Calculations on TaS2 in Fmm2 (started as Cmm2) with PET-OMat-S (machine-learned potential) (remark: doubtful: it includes the strain energy of another functional's geometry) yield an energy relative to the Fmm2 structure of 0.040 meV/atom.